DFT results

Formula & Space group & System & Theory & Frequency ω at which the normalized cumulative κ$_{L}$ reaches 50% [1/cm] & Frequency ω at which the normalized cumulative κ$_{L}$ reaches 90% [1/cm] \\
\hline
AgAlSiS4 & I-4 & at 300 K & r²SCAN & 26 & 124 \\
tetragonal Ti$_{2}$CN & P4/mmm & for T = 600 K & r²SCAN & 171 & 358 \\
hexagonal perovskite NiRbCl$_{3}$ & - & for T = 300 K & r²SCAN+U & 99 & 193 \\
monoclinic VMn$_{2}$S$_{6}$ & C2/m & for T = 300 K & r²SCAN+rVV10 & 38 & 144 \\
cubic TiCa$_{6}$O$_{8}$ & Fm-3m & for T = 600 K & r²SCAN & 81 & 240 \\
ilmenite-type ZnSnO3 & R-3 & at 300 K & r²SCAN & 59 & 163 \\
VCo3 & Pm-3m & at 600 K & r²SCAN & 171 & 224 \\
black dioptase (CuSiO$_{3}$) & R-3 & for T = 600 K & r²SCAN & 56 & 178 \\